Cr4 Ge1 Te8 [F-43m], (111) facet, half a layer of Cr termination above Ge and, on the other side, half a layer of Cr termination above 3 Te by r²SCAN+rVV10 → average surface energy 0.59 J m⁻², average of the principal surface stresses (mean of both faces, tension positive) 0.2 N/m
Ag2 Pd3 S1 [P4_132], (111) facet, Pd3S termination above Ag and, on the other side, Ag termination above 3 Ag by r2SCAN → average surface energy 0.94 J m⁻², average of the principal surface stresses (mean of both faces, tension positive) 1.0 N/m
Ni4 Si1 Y1 [Cmmm], (110) facet, Ni termination above NiSi and, on the other side, YNi termination above Ni by r2SCAN → average surface energy 1.97 J m⁻², average of the principal surface stresses (mean of both faces, tension positive) 1.7 N/m
Ir1 Li2 Mg1 [P-43m], (111) facet, 3 Li termination above LiMg3 and, on the other side, Li termination above Li3Mg by r2SCAN → average surface energy 1.05 J m⁻², average of the principal surface stresses (mean of both faces, tension positive) 1.2 N/m